r2SCAN meta-GGA gives monoclinic Cu7AgO4 (C2/m) an electron effective mass m* of 2.14 mₑ.

r2SCAN meta-GGA predicts that tetragonal Pb2OSe (P4/nmm) (remark: doubtful) has an electron effective mass m* of 0.24 mₑ.

rev-vdW-DF2 predicts that ZrTeBrI (R3m) has an electron effective mass m* of 1.12 mₑ.

r2SCAN+D3(BJ) predicts that trigonal Al2Ca2Te5 (P-3m1) has an electron effective mass m* of 0.18 mₑ.

r2SCAN meta-GGA gives B-Ta2O5 (-4.5% uniaxial strain parallel to [100]) an electron effective mass m* of 1.29 mₑ.

SCAN gives rhombohedral Mg4Ge3Se5Te2 (R3m) (biaxially strained by -3% in the (0001) plane) an electron effective mass m* of 0.27 mₑ.

GGA-PBEsol gives orthorhombic GaInPAs (Pmm2) (biaxially strained by +1.6% in the (001) plane) (remark: doubtful: the gap is so narrow that the bands may be inverted) an electron effective mass m* of 0.02 mₑ.

r2SCAN meta-GGA gives tetragonal Sr2Ca2PBiO (I4mm) an electron effective mass m* of 0.24 mₑ.

r2SCAN meta-GGA predicts that orthorhombic TaLi3O4 (Pmn2_1) has an electron effective mass m* of 0.71 mₑ.

GGA-PBEsol gives Ba3As2O8 (R-3m) (on the lattice of Ba3Nb2O8) an electron effective mass m* of 0.40 mₑ.

rVV10 gives triclinic C3H6N10O3 (P1) (external pressure of 8 GPa) (remark: doubtful) an electron effective mass m* of 4.58 mₑ.

BLYP gives tetragonal ordered Mg0.25Zn0.75Se (P-4m2) an electron effective mass m* of 0.12 mₑ.

rVV10 gives monoclinic C30H18 (C2/c) (external pressure of 4 GPa) an electron effective mass m* of 0.86 mₑ.

SCAN predicts that triclinic Mo2MgCaN6 (P1) (biaxially strained by +2% in the (010) plane) has an electron effective mass m* of 0.82 mₑ.

DFT-LDA gives monoclinic PbHgMg4Se4Te2 (Cm) (+3% biaxial strain parallel to (010), zero out-of-plane strain) an electron effective mass m* of 0.21 mₑ.

GLLB-SC gives monoclinic C9H10P2 (P2_1) (remark: doubtful) an electron effective mass m* of 4.92 mₑ.

GGA-PBEsol predicts that hexagonal AuAgAl2O4 (P-6m2) has an electron effective mass m* of 0.54 mₑ.

r2SCAN meta-GGA gives monoclinic HfNa2Cl4Br2 (C2/m) (remark: doubtful) an electron effective mass m* of 2.36 mₑ.

r2SCAN+D3(BJ) gives monoclinic C16H8Br2As2O2 (P2_1/c) (remark: doubtful: the cells may differ in a second way, such as a distortion that only some of them made, so their differences needn't come from the stated change) an electron effective mass m* of 3.69 mₑ.

SG4 predicts that orthorhombic PtSnS4 (Imma) (in the unit cell of SnPtSe4) has an electron effective mass m* of 0.56 mₑ.

r2SCAN+rVV10 predicts that C10H7As3 (P-1) has an electron effective mass m* of 0.86 mₑ.

GGA-PBEsol gives tetragonal ordered AlAs0.8Sb0.2 (I-4) (+2.25% uniaxial strain parallel to [001]) an electron effective mass m* of 0.32 mₑ.

rVV10 gives γ-nitrogen (N) (external pressure of 2 GPa) an electron effective mass m* of 1.00 mₑ.

GGA-PBEsol predicts that SnCdP2 chalcopyrite (+2% biaxial strain parallel to (100), zero out-of-plane strain) (remark: doubtful: the gap is so narrow that the bands may be inverted) has an electron effective mass m* of 0.02 mₑ. Measurements on unstrained SnCdP2 (chalcopyrite, I-42d) find an electron mass of 0.036 m_e (300 K).

mBJ gives orthorhombic MgSiN2 (+1.6% strain along [001], no Poisson relaxation) an electron effective mass m* of 0.39 mₑ.

GFN1-xTB (tight binding) gives β-Si3N4 (P6_3/m) (-2.4% uniaxial strain parallel to [0001]) an electron effective mass m* of 1.18 mₑ. In experiments on Si3N4 (amorphous), the electron mass is 0.5 m_e (film, approximate value).

MS2 predicts that tetragonal Na2BeGeS4 (I-4) has an electron effective mass m* of 2.60 mₑ.

GGA-PBEsol predicts that orthorhombic AgCNS (biaxially strained by +1% in the (001) plane) has an electron effective mass m* of 0.65 mₑ.

r2SCAN meta-GGA gives triclinic C3H5N9 (P-1) (biaxially strained by +2% in the (001) plane) an electron effective mass m* of 2.42 mₑ.

GGA-PBEsol gives triclinic HgCu2SiS2TeSe (P1) (biaxially strained by -3% in the (001) plane) an electron effective mass m* of 0.08 mₑ.

DFT-LDA predicts that W2Mo2SeTe7 (P3m1) (+2% uniaxial strain along [1-100]) (remark: doubtful: the gap is so narrow that the bands may be inverted) has an electron effective mass m* of 0.75 mₑ.

r2SCAN meta-GGA gives monoclinic Ga2B3N5 (Cm) (biaxially strained by +0.75% in the (010) plane) an electron effective mass m* of 0.44 mₑ.